Simulation summary

crystal & case & functional & remark & d_max(He) below the top atom of the target (negative above it) [Å] & minimum projectile–W separation during the impact [Å] & peak recoil kinetic energy of any single W atom in the slab [eV] \\
\hline
pristine W(100) & one impact of a neutral 25 eV He atom, incident along the normal, on a line that passes 1.29 Å from W at the top and 1.64 Å from W at the top, slab at 0 K & r²SCAN molecular dynamics & one trajectory, not a mean & 2.57 & 1.10 & 1.08 \\